Simulation summary

monoclinic SrCa<sub>2</sub>PbBr<sub>8</sub> (P2/m)
functional: r2SCAN+rVV10
avg. Bader charge (Sr): 1.60 e
avg. Bader charge (Ca): 1.58 e
avg. Bader charge (Pb): 1.23 e
avg. Bader charge (Br): -0.75 e

orthorhombic LiRhSnO<sub>4</sub> (Imma)
functional: DFT-HSE06
computed minimum vertical gap between the valence and conduction bands: 3.40 eV
computed band gap in the presence of spin-orbit coupling: 3.39 eV
computed SOC-corrected minimum direct gap: 3.39 eV

CoPO4·H2O (C2/c)
functional: r2SCAN+U shifted to the HSE06 gap
photon energy hν at the 1 per micron onset of direct absorption: 2.89 eV
computed absorption onset relative to the band gap: 0.08 eV
photon energy hν at the 10 per micron onset of direct absorption: 2.90 eV
absorption coefficient at 589 nm from direct transitions: 0.00 per μm
ideal solar cell efficiency η (thickness L = 0.5 μm, direct absorption): 5.7 %

orthorhombic CuSeO<sub>4</sub> (C222<sub>1</sub>)
functional: DFT-r2SCAN
cell volume per atom: 14.0 Å³/atom

cubic Ni<sub>8</sub>PdS<sub>8</sub> (Fm-3m)
functional: DFT-r2SCAN
net spin moment: 0.00 μB per atom

monoclinic C<sub>5</sub>H<sub>11</sub>KO<sub>8</sub>S (P2<sub>1</sub>)
functional: r2SCAN+rVV10
electron effective mass along b: 0.98 m₀
electron m* at 19° relative to the a axis: 1.1 m₀
electron effective mass along a direction 19° from the reciprocal axis c*: 1.5 m₀

Ba2LaYS4 (P2/m)
functional: r2SCAN+rVV10
avg. Bader charge (Ba): 1.26 e
avg. Bader charge (La): 1.70 e
avg. Bader charge (Y): 1.90 e
avg. Bader charge (S): -1.53 e

orthorhombic BiMnS<sub>2</sub>Cl (Pnma)
functional: DFT-HSE06
computed minimum vertical gap between the valence and conduction bands: 2.89 eV
computed band gap in the presence of spin-orbit coupling: 2.04 eV

tetragonal Sr<sub>5</sub>Pd<sub>3</sub> (I4/mcm)
functional: DFT-r2SCAN
strontium 4d density of states at the Fermi energy per eV per strontium atom: 0.44
palladium 4d density of states at the Fermi energy per eV per palladium atom: 0.089

tetragonal CrPd<sub>9</sub>Sb<sub>2</sub> (P4/mmm)
functional: DFT-r2SCAN
chromium 3d density of states at the Fermi energy per eV per chromium atom: 1.87
palladium 4d density of states at the Fermi energy per eV per palladium atom: 0.32
antimony 5s density of states at the Fermi energy per eV per antimony atom: 0.058
antimony 5p density of states at the Fermi energy per eV per antimony atom: 0.29

monoclinic Li<sub>6</sub>Au<sub>5</sub>Zn (C2/m)
functional: DFT-r2SCAN
DOS at the Fermi level: 0.24 per eV per atom

Ti2Ta3Nb2 (C2/m)
functional: DFT-r2SCAN
remark: metallic, and in good metals electrons carry most of the heat
B/G ratio: 3.63
longitudinal sound velocity v<sub>L</sub>: 4.55 km/s
transverse speed of sound: 2.04 km/s
mean sound speed: 2.30 km/s
Debye temperature (Θ<sub>D</sub>): 263 K
lower limit of lattice thermal conductivity: 0.70 W/(m·K)

tetragonal Ta<sub>4</sub>Ir<sub>5</sub> (I4/mmm)
functional: DFT-r2SCAN
⟨ε<sub>2</sub>^inter⟩ (800–2500 nm): 27

rhombohedral Rb<sub>2</sub>Al(IO<sub>3</sub>)<sub>6</sub> (R-3)
functional: DFT-HSE06
computed band gap in one spin channel: 4.76 eV

orthorhombic Zr<sub>3</sub>RhS (Cmcm)
functional: DFT-r2SCAN
DOS at the Fermi level: 0.38 per eV per atom

trigonal CaFeTeO<sub>6</sub> (P312)
functional: r2SCAN+U
magnitude of the spin contribution to the iron magnetic moment in the presence of SOC: 3.39 μ_B
net spin magnetisation including spin-orbit coupling: 4.00 μB per formula unit

monoclinic AgCoCl<sub>4</sub> (P2/c)
functional: r2SCAN+U+rVV10
per-atom electron population of the occupied Ag(4d) states: 9.5
occupied Ag 4d band center relative to the valence band maximum: -3.30 eV
per-atom electron population of the occupied Co(3d) states: 7.2
occupied Co 3d band center relative to the valence band maximum: -3.50 eV
per-atom electron population of the occupied Cl(3p) states: 5.5
occupied Cl 3p band center relative to the valence band maximum: -2.65 eV

Sr2InSi2 (P4/mbm)
functional: DFT-r2SCAN
avg. Bader charge (Sr): 1.31 e
avg. Bader charge (In): -0.38 e
avg. Bader charge (Si): -1.12 e

tetragonal Zr<sub>5</sub>CrSb<sub>2</sub> (I4/mcm)
functional: DFT-r2SCAN
closest Cr–Cr contact distance: 2.78 Å
closest Zr–Zr contact distance: 2.78 Å
nearest-neighbour bond length d(Zr–Cr): 2.85 Å
nearest-neighbour bond length d(Zr–Sb): 2.91 Å

monoclinic C<sub>3</sub>H<sub>12</sub>GaP (P2<sub>1</sub>/m)
functional: r2SCAN+rVV10
mean Bader atomic volume of gallium: 17.5 Å3
mean Bader atomic volume of carbon: 12.7 Å3
mean Bader atomic volume of phosphorus: 12.6 Å3
mean Bader atomic volume of hydrogen: 8.1 Å3

TlSbO3 (P-31c)
functional: r2SCAN+rVV10
incompressibility: 43 GPa

Li2CoAgH6 (P-3m1)
functional: DFT-r2SCAN
in-plane (ab) hole effective mass: 1.3 m₀
hole effective mass along c: 0.83 m₀

Pb5Ge3O11 (P-6)
functional: r2SCAN+SOC
spin splitting of the valence band: 0.00 meV
SOC-induced conduction-band spin splitting: 42 meV
conduction band spin splitting parameter α<sub>c</sub>: 0.36 eV Å

orthorhombic Y<sub>2</sub>Co<sub>2</sub>Zn (Immm)
functional: DFT-r2SCAN
avg. Bader charge (Y): 1.49 e
avg. Bader charge (Co): -1.12 e
avg. Bader charge (Zn): -0.74 e

monoclinic IrZn (C2/m)
functional: DFT-r2SCAN
single-crystal elastic constant C11: 333 GPa
single-crystal elastic constant C12: 140 GPa
single-crystal elastic constant C13: 162 GPa
single-crystal elastic constant C22: 388 GPa
single-crystal elastic constant C23: 148 GPa
single-crystal elastic constant C33: 319 GPa

spinel CuV<sub>2</sub>S<sub>4</sub>
functional: DFT-r2SCAN
mean Bader atomic volume of copper: 13.1 Å3
mean Bader atomic volume of vanadium: 9.3 Å3
mean Bader atomic volume of sulfur: 22.0 Å3

rorisite (CaClF) (P4/nmm)
functional: DFT-r2SCAN
mean Bader atomic volume of calcium: 12.1 Å3
mean Bader atomic volume of chlorine: 26.9 Å3
mean Bader atomic volume of fluorine: 12.4 Å3

Cl4Cs2F2U (P-1, No. 2)
functional: r2SCAN+U
m(U): 1.60 μ_B
m(F): -0.03 μ_B

triclinic Tl<sub>2</sub>GaTiCl<sub>6</sub> (P-1)
functional: r2SCAN+U+rVV10
per-atom electron population of the occupied Ti(3d) states: 2.4
occupied Ti 3d band center relative to the valence band maximum: -2.58 eV
per-atom electron population of the occupied Cl(3p) states: 5.4
occupied Cl 3p band center relative to the valence band maximum: -3.21 eV

orthorhombic V<sub>12</sub>CrGe<sub>3</sub> (Pmmm)
functional: DFT-r2SCAN
computed bandgap energy: 0.00 eV

monoclinic NaAu<sub>2</sub>Sb<sub>2</sub> (C2/m)
functional: r2SCAN+rVV10
mean Bader atomic volume of sodium: 10.1 Å3
mean Bader atomic volume of gold: 26.2 Å3
mean Bader atomic volume of antimony: 29.7 Å3

RbLiPbCl4 (P21/m)
functional: r2SCAN+rVV10
DOS effective mass m<sub>d</sub>* of the conduction band: 3.3 m₀
N<sub>c</sub> at 300 K: 1.5e+20 per cm³
energy distance from the lowest conduction band to the next: 0.01 eV
effective mass (holes): 2.8 m₀
effective hole mass for density of states calculations: 4.6 m₀
valence band effective density of states N<sub>v</sub> at 300 K: 2.4e+20 per cm³